{"compound": "rhombohedral Au3C6LiNa2", "space_group": "R32", "method": "DFT-HSE06", "length of lattice vector a [Å]": 7.335, "ρ [g/cm3]": 4.913, "mean nearest-neighbour (NN) spacing [Å]": 1.746}
{"compound": "PtNi7", "space_group": "P-6m2", "method": "DFT (LDA)", "C13 [GPa]": 173.5, "C33 [GPa]": 417.3, "C44 [GPa]": 63.90, "largest single-site spin moment (m_max) [μB]": 0.694, "magnetocrystalline anisotropy energy E_MCA (positive favors an easy axis) [meV/atom]": 0.003, "MAE density (easy axis if positive) [MJ/m³]": 0.049}